## bare Cu(111) versus methylated amorphous SiO₂ (SiOCH model) with 2.8 Si-CH₃ per nm² and 1.4 OH per nm², initial uptake of bis(ethylcyclopentadienyl)ruthenium after the inhibitor 1-hexyne (100 Pa; a layer with a one-molecule gap in each cell wherever it stays), precursor partial pressure 10 Pa
transition-state theory on rev-vdW-DF2//r2SCAN+rVV10 (no better than guessing on published processes) results
remark: this method missed its lab check on sticking probabilities; first steps on ideal surfaces, not a film's selectivity; one patch of a glass that a learned potential made; the slab may have a lower form; this approach missed its lab check on selectivity; uptake on Cu(111) is rough; uptake on SiOCH may be too high
log10 of the uptake rate ratio of Cu(111) to SiOCH at 250 °C: -5.4
log10 of the uptake rate ratio of Cu(111) to SiOCH at 350 °C: -5.1